Computed values

Within DFT-r2SCAN, Sc5Ti3N8 [R-3m] is found to have a bulk modulus of 243 GPa. a NiCoV6(1 1 1) slab [Pm-3, cubic] (NM calculation) was studied in DFT-r2SCAN, where its work function equals 3.9 eV. Sn2CuAs3 [Cc, monoclinic] was studied in DFT-r2SCAN, where its energy cost of the most favourable interchange of two atoms of different species equals 0.81 eV. Within r2SCAN+U, V4BaO9 [P2/c, monoclinic] is found to have a bulk modulus of 89 GPa. Within the study of doping limits (r2SCAN+rVV10, against HSE06's band edges), Bi2Sr2Se5 [P-3m1, trigonal] is found to have an E_C − E_F at the n-type doping limit of 0.13 eV and an E_F − E_V at the p-type doping limit of 0.48 eV. Within r2SCAN+U, a neutral O vacancy defect in barium cobalt arsenate [R-3, rhombohedral] (oxygen chemical potential at its upper limit) is found to have a defect formation enthalpy ΔH_f of 2.4 eV. Cu4CdZnSn2S8 [P-42m] was studied in r2SCAN+rVV10, where its mass density equals 4.75 g/cm³, its formation energy with respect to competing phases equals 11 meV/atom and its atomization energy per atom equals 3.74 eV/atom. PbMgCdO4 [P4122] was studied in r2SCAN+rVV10, averaged at 300 K, where its mean hole effective mass m_h* equals 1.96 m_0. The (100) surface of NiCrTe4 [C2/m] was studied in r2SCAN+rVV10, where its work function equals 5.1 eV. Ta3Li2N5 [C2/m, monoclinic] was studied in DFT-r2SCAN, where its G equals 174 GPa and its tensile modulus equals 424 GPa. The (121) surface of MgNi5As2 [Immm] (slab: large) was studied in RPBE, where its E_ads(S) from RPBE equals -1.55 eV. Within DFT-HSE06, ZrCaGe2O7 [C2, monoclinic] is found to have a computed bandgap energy of 6.0 eV.